{"formula": "cesium lutetium bismuth sulfide (Cs₂Lu₂Bi₂S)", "sg": "I4/mmm, tetragonal", "case": "V(Bi)⁰, 35-atom supercell", "xc": "rMS-RPBEl", "density of states within about 0.4 eV of the Fermi level [states/eV per atom]": 0.178}
{"formula": "Mg₅In intermetallic", "sg": "R32, rhombohedral", "xc": "DFT (r2SCAN)", "lattice constant a [Å]": 5.501, "lattice constant c [Å]": 15.45, "density [g/cm³]": 2.909, "mean distance to the nearest neighbour [Å]": 3.155, "shortest distance between two atoms [Å]": 3.154}
{"formula": "silver arsenide (Ag₈As)", "sg": "I4/mmm, tetragonal", "xc": "DFT (PBEsol)", "bulk modulus [GPa]": 115}
{"formula": "Rb₂TeBr₄I₂", "sg": "I4/m, tetragonal", "xc": "DFT (PBEsol)", "hole mass (harmonic mean over directions) [m_e]": 1.075, "shear modulus (Hill average) [GPa]": 4.58, "Young's modulus (Hill average) [GPa]": 12.05, "elastic constant C11 [GPa]": 17.57, "elastic constant C12 [GPa]": 4.76, "elastic constant C13 [GPa]": 9.01}
{"formula": "lanthanum iron aluminum oxide (La₂FeAlO₆)", "sg": "I4/m, tetragonal", "case": "(100) slab, 10.8 Å thick film", "xc": "DFT (PBEsol)", "remark": "not the ground state", "ionization energy [eV]": 4.75}
{"formula": "CoIn₈ intermetallic", "sg": "P31m, trigonal", "case": "Mg(In) (next to 9 In), 1 in every 24 substituted", "xc": "DFT (r2SCAN)", "lattice constant a [Å]": 7.783, "lattice constant c [Å]": 3.994, "mean distance from the doped site to its 9 nearest neighbours [Å]": 3.125, "change in volume per atom [%]": -0.432}
{"formula": "V₄Co₅RhPt₂ intermetallic", "sg": "Cm, monoclinic", "xc": "optPBE-vdW", "energy of formation [eV/atom]": -0.26}
{"formula": "Rh₂Pd₃ intermetallic", "sg": "R-3m, rhombohedral", "case": "(0001) slab, 11.1 Å thick film", "xc": "mBEEF", "density of states within about 0.2 eV of the Fermi level [states/eV per atom]": 2.149}